We ran PBEsol on rhombohedral BaB₂ZrO₆ (No. 148) (-1% biaxial strain parallel to (0001)) and found that its lattice strain perpendicular to the (0001) planes is 1.693 %.